Relaxed structures from a DFT study of the aqueous equilibrium [CoI(H2O)5]⁺ + I⁻ ⇌ [CoI2(H2O)4] + H2O

They can include metastable forms and fragments. Learned potentials proposed many of the starting structures.

A dissolved species (1 Co, 8 H, 2 I and 4 O atoms, quartet), relaxed in B3LYP-D4 in a continuum of water:
15
pbc="F F F"
Co 0.074 -0.048 -0.082
I -2.673 -0.654 -0.488
I 2.789 0.557 0.338
O -0.396 1.179 1.608
O 0.278 -1.761 1.184
O 0.524 -1.278 -1.762
O -0.173 1.632 -1.373
H 1.189 -1.966 -1.592
H -1.107 1.834 -1.552
H -0.569 -2.102 1.517
H 0.374 1.69 1.911
H 0.834 -1.625 1.969
H 0.216 2.458 -1.04
H -0.259 -1.748 -2.095
H -1.1 1.832 1.456

A dissolved species (1 Co, 4 H, 2 I and 2 O atoms, quartet), relaxed in B3LYP-D4 in a continuum of water:
9
pbc="F F F"
Co 0.213 -0.572 -0.259
I -0.076 -3.029 0.576
I 1.537 -0.242 -2.476
O 0.989 0.551 1.269
O -1.635 0.309 -0.333
H 1.879 0.307 1.578
H -1.64 1.259 -0.539
H -2.285 -0.094 -0.933
H 1.017 1.512 1.117

A dissolved species (1 Co, 6 H, 2 I and 3 O atoms, quartet), relaxed in B3LYP-D4 in a continuum of water:
12
pbc="F F F"
Co -0.366 0.179 -0.002
I -0.786 2.32 1.551
I -1.762 -0.165 -2.262
O 1.144 1.353 -1.148
O -1.426 -1.265 1.121
O 1.345 -0.939 0.355
H 0.92 1.374 -2.093
H 1.144 2.285 -0.869
H -1.157 -1.332 2.053
H -2.39 -1.145 1.142
H 1.25 -1.905 0.4
H 2.086 -0.761 -0.248

A dissolved species (1 Co, 8 H, 2 I and 4 O atoms, quartet), relaxed in B3LYP-D4 in a continuum of water:
15
pbc="F F F"
Co 0.138 -0.141 -0.006
I -2.682 -0.494 -0.314
I 2.888 0.249 0.316
O -0.22 1.109 1.7
O 0.122 -1.84 1.279
O 0.418 -1.411 -1.689
O 0.051 1.54 -1.336
H -0.41 -1.618 -2.156
H -0.854 1.86 -1.488
H -0.78 -2.153 1.465
H 0.347 1.896 1.754
H 0.533 -1.696 2.147
H 0.562 2.32 -1.061
H 1.02 -1.058 -2.365
H -1.133 1.437 1.755

A dissolved species with 12 outer waters (1 Co, 32 H, 2 I and 16 O atoms, quartet), relaxed in B3LYP-D4 in a continuum of water:
51
pbc="F F F"
Co 0.176 -1.466 -0.263
I -2.745 -1.977 0.206
I 3.018 -1.323 -0.708
O 0.271 -0.065 1.289
O 0.442 -2.997 1.164
O -0.02 -2.853 -1.815
O -0.183 0.191 -1.582
H -0.874 -2.783 -2.31
H -1.056 0.625 -1.424
H -0.416 -3.321 1.482
H 1.013 0.579 1.267
H 0.948 -2.72 1.979
H 0.488 0.909 -1.425
H 0.665 -2.757 -2.522
H -0.529 0.498 1.45
O -2.63 1.325 -0.959
H -3.002 0.47 -0.655
H -3.231 1.633 -1.656
O -3.434 -0.026 3.163
H -3.399 -0.698 2.452
H -4.371 0.219 3.223
O 1.674 -2.358 -3.936
H 1.067 -1.63 -4.203
H 2.398 -1.914 -3.461
O -0.336 -0.483 -4.235
H -0.412 0.288 -4.817
H -0.251 -0.129 -3.315
O 1.495 2.247 -1.087
H 2.253 2.358 -1.681
H 1.869 2.128 -0.18
O -1.764 1.675 1.804
H -2.181 1.809 0.933
H -2.42 1.166 2.338
O 0.21 3.277 2.884
H 0.171 3.188 3.848
H -0.554 2.751 2.546
O 3.547 -0.224 2.606
H 3.666 -0.551 1.688
H 4.435 -0.228 2.997
O 1.764 -2.227 3.375
H 2.428 -1.525 3.177
H 2.272 -2.948 3.777
O -2.182 -2.402 -3.456
H -1.68 -1.657 -3.859
H -2.843 -1.982 -2.882
O 2.193 1.97 1.522
H 2.753 1.373 2.06
H 1.582 2.453 2.131
O -0.839 3.766 -0.982
H -1.476 3.036 -0.906
H 0.027 3.309 -1.044
